Calculated properties

3C-SiC in F-43m, In on Si's site, charge -1, no free-carrier scattering | PBEsol (partly with r2SCAN force constants) + T-matrix and Boltzmann transport (remark: the same calculation in r2SCAN missed its lab check on dopants that give free carriers; the defect's scattering is probably a little low; may not be converged in the phonon mesh; from a small supercell, whose images affect the defect strongly) | concentration of defects at which the phonon thermal conductivity at 300 K falls by 10%: 1.5e+18 cm^-3 | concentration of defects at which the phonon thermal conductivity at 300 K falls by 50%: 5.3e+19 cm^-3